- KHgS [C2/m], (001) surface plane, film 14.2 angstroms in thickness: r2SCAN mean distance to the nearest neighbour 2.840 Å, distance between the film's outermost nuclei 11.62 Å, shortest distance between two atoms 2.677 Å